Computed values

Task: estimate the DFT-PBEsol result for a neutral Au vacancy in InAuAs2 [C2/m] (36-atom cell).
Answer: density of states within about 0.4 eV of the Fermi level 0.281 states/eV per atom

Task: estimate the DFT-PBEsol result for IrNi2AgO6 [#146].
Answer: density of states within about 0.4 eV of the Fermi level 0.706 states/eV per atom, spin polarisation near the Fermi level -9.85 % and largest spin moment on one atom 1.025 μB

Task: estimate the hybrid DFT (HSE06) result for a Ga dopant on an Au site (Ga(Au)) in Fe2RhAu [#123] (1 in every 8 substituted) (remark: doubtful: the cells may be in different spin or electronic states, so their differences needn't come from the stated change).
Answer: density of states within about 0.4 eV of the Fermi level 0.416 states/eV per atom, spin polarisation near the Fermi level -59.97 %, net spin moment of the cell 58.99 μB and largest spin moment on one atom 3.464 μB

Task: estimate the v2-sregTM result for a Nb dopant on an In site (Nb(In)) in Pd3In [#221] (1 in every 8 substituted).
Answer: density of states within about 0.4 eV of the Fermi level 0.615 states/eV per atom

Q: What does DFT-PBEsol give for a Bi dopant on a Sn site (Bi(Sn)) (site 2 of 2) in SnGe5 [#1] (1 in every 6 substituted)?
A: The density of states within about 0.4 eV of the Fermi level is 0.145 states/eV per atom.

Q: What does N12 give for a Sn dopant on a Ge site (Sn(Ge)) in GdCuGe [#194] (1 in every 8 substituted)?
A: The density of states within about 0.4 eV of the Fermi level is 2.155 states/eV per atom, the spin polarisation near the Fermi level is -83.27 %, the net spin moment of the cell is 55.58 μB and the largest spin moment on one atom is 6.690 μB.

Q: What does hybrid DFT (HSE06) give for keithconnite (Pd20Te7)?
A: The density of states within about 0.4 eV of the Fermi level is 0.320 states/eV per atom.

Task: estimate the SOGGA result for Ir4Zn3Si [#139].
Answer: density of states within about 0.4 eV of the Fermi level 0.330 states/eV per atom